First-principles data

Formula  Space group  Method  Formation energy [eV per atom]
K<sub>2</sub>UB<sub>2</sub>O<sub>7</sub>  C2/c  r²SCAN  -2.80
Ba<sub>7</sub>Ti<sub>2</sub>Ta<sub>4</sub>O<sub>21</sub>  R-3m  r²SCAN  -3.34
LaNiPdGa  P-3m1  r²SCAN  -0.67
Ti<sub>2</sub>OF<sub>5</sub>  P3<sub>2</sub>21  r2SCAN+U  -3.58